Calculated properties

PET-MAD-S 1.6 (machine-learned potential) gives tetragonal ScCsBrCl2 (P4/mmm) a volume of 28.7 Å³/atom. DFT (PBEsol) predicts that tetragonal SnPbCs2Br2Cl4 (I4/mmm) has a volume of 35.9 Å³/atom.